DFT results

r2SCAN+rVV10 run on C6H8BaN6O8 in P-1 finished: elastic stiffness constant C44 = 23.0 GPa, elastic stiffness constant C55 = 14.3 GPa, elastic stiffness constant C66 = 21.4 GPa, elastic stiffness constant C14 = -4.3 GPa, elastic stiffness constant C15 = 2.8 GPa, elastic stiffness constant C16 = -8.4 GPa
r2SCAN+rVV10 run on BaSrCu2 in P63mc finished: elastic stiffness constant C11 = 48.7 GPa, elastic stiffness constant C12 = 20.3 GPa, elastic stiffness constant C13 = 10.7 GPa, elastic stiffness constant C33 = 31.7 GPa, elastic stiffness constant C44 = 5.0 GPa
DFT-r2SCAN run on orthorhombic intermetallic YZrAg in Cmcm finished: elastic stiffness constant C44 = 24.5 GPa, elastic stiffness constant C55 = 35.3 GPa, elastic stiffness constant C66 = 42.7 GPa
r2SCAN+rVV10 run on C2H2CuN3 in P-1 finished: elastic stiffness constant C11 = 36.0 GPa, elastic stiffness constant C12 = 36.3 GPa, elastic stiffness constant C13 = 41.9 GPa, elastic stiffness constant C22 = 62.5 GPa, elastic stiffness constant C23 = 62.9 GPa, elastic stiffness constant C33 = 110 GPa